DFT results

r²SCAN run on interstitial H in amorphous In-Zn oxide (In:Zn = 2:1), 168-atom sample no. 2, Fermi level at the conduction band minimum, against ½H2 (remark: a learned potential made the glass; not checked against measurements) finished: E_form (q = +1, most stable site) = -1.73 eV, formation energy of the charge -1 defect at its most stable site, with only hydrides counted in the -1 state = 1.08 eV